Simulation summary

| formula | symmetry | case | method | remark | result | expt. |
|---|---|---|---|---|---|---|
| hexagonal AlPt2Y | #194 | - | r²SCAN | - | C33 185.0 GPa; C44 57.80 GPa; ν_VRH 0.338; polycrystalline longitudinal sound velocity 4.258 km/s; vt (polycrystal) 2.104 km/s; Debye temperature derived from elastic moduli 265.3 K | - |
| PbMn2STe2 | Imm2 | - | GGA-PBEsol | not the ground state | calculated energy gap 0.00 eV | - |
| trigonal Mg4Cd2S5Se | #156 | +4.5% shear strain between [11-20] and [0001] | GGA-PBEsol | - | mh* (harmonic average over directions) 0.439 m_0; energy relative to the unstrained structure 2.257 meV/atom; shear stress component 0.672 GPa | - |
| tetragonal ZrAg4Te4 | #121 | - | HSE | - | calculated Eg (direct) 2.555 eV | - |
| TiSiO4 | Cmmm | - | GGA-PBEsol | - | formation enthalpy -2.90 eV per atom | - |
| tetragonal PdRu9Fe2 | #123 | - | PET-OMat-S (machine-learned potential) | - | C44 199.4 GPa; ν_VRH 0.226; polycrystalline longitudinal sound velocity 6.173 km/s; vt (polycrystal) 3.674 km/s; Debye temperature derived from elastic moduli 509.6 K | - |
| Ba4CaTe5 | R-3m | - | r²SCAN | - | length of lattice vector a 4.895 Å; lattice constant c 60.12 Å; volumetric mass density 4.901 g cm⁻³; mean nearest-neighbor separation 3.445 Å | - |
| LiTlO | Pmmn | - | GGA-PBEsol | doubtful | mh* (harmonic average over directions) 0.553 m_0 | - |
| hexagonal AuAgCs2S2 | #187 | P-6m2 order with 50% unlike pairs | GGA-PBEsol | - | volumetric mass density 6.261 g cm⁻³; mean nearest-neighbor separation 2.852 Å; length of lattice vector a 8.615 Å; lattice constant c 10.48 Å | - |
| triclinic CsGeS3 | #2 | - | HSE | - | calculated energy gap 2.60 eV | - |
| tetragonal AlTi2SmN | #123 | - | PET-OMat-S (machine-learned potential) | - | G_Hill 59.72 GPa; VRH Young's modulus 153.0 GPa; C11 208.1 GPa; C12 117.8 GPa; C13 40.17 GPa; C33 239.7 GPa | - |
| Ti4InPbN2 | P-6m2 | - | GGA-PBEsol | - | electronic density of states near the Fermi level (within about 0.2 eV) 0.620 states/eV per atom | - |
| tetragonal AuFe2Y3 | #123 | on the lattice of Y3Ru2Au | HSEsol | - | electronic density of states near the Fermi level (within about 0.2 eV) 0.514 states/eV per atom; spin polarisation in the vicinity of the Fermi level 1.34 %; largest local magnetic moment (spin contribution) 3.204 μ_B | - |
| cubic CmPd3 | #221 | - | GGA-PBEsol | - | length of lattice vector a 4.089 Å; volumetric mass density 13.76 g cm⁻³; mean nearest-neighbor separation 2.891 Å; distance from palladium to the closest atom in its first coordination shell 2.891 Å; longest Pd bond length in the first coordination shell 2.891 Å | - |
| hexagonal Al3Au2IrHf3 | #189 | at 12 GPa | HSE | - | calculated energy gap 0.00 eV | - |
| orthorhombic AlGa5P2As4 | #25 | +5.4% shear strain between [010] and [001] | optB88-vdW | - | mh* (harmonic average over directions) 0.146 m_0 | - |
| IrCo3 | Imm2 | +1.6% biaxial strain in the (001) plane | r²SCAN | - | magnetic moment per atom 1.48 μ_B/atom | - |
| trigonal NiSb4Te7 | #164 | - | PET-OMat-S (machine-learned potential) | doubtful: it includes the strain energy of another functional's geometry | formation enthalpy -0.09 eV per atom | - |
| Ti5In4Ga | P4/mmm | - | PET-OMat-S (machine-learned potential) | without LO-TO splitting | highest Γ-point phonon frequency 243 cm⁻¹ | - |
| hexagonal Ba5As3 | #193 | +4.5% biaxial strain in the (0001) plane | HSE | - | calculated energy gap 0.00 eV | - |
| rhombohedral HgS (mercury sulfide) | #160 | - | TASK | - | optical reflectance for 589 nm light 22.17 %; refractive index at 589 nm 2.699; imaginary refractive index (589 nm) 0.434; refractive index at 193 nm 1.662; imaginary refractive index (193 nm) 0.804 | HgS (phase not stated): refractive index 2.85 (optical region) |
| LiO4Cl | P42/nmc | - | r²SCAN+D4 | doubtful: it includes the strain energy of another functional's geometry | formation enthalpy -0.61 eV per atom | LiO4Cl (Pnma): formation enthalpy -380.7 kJ/mol (298 K) |
| CrV3C2N2 | P-6m2 | - | GGA-PBEsol | - | formation enthalpy -0.58 eV per atom | - |
| NiO | Fm-3m | - | HSEsol | not the ground state | largest local magnetic moment (spin contribution) 1.730 μ_B | ordered moment 1.77 μB (for Ni) |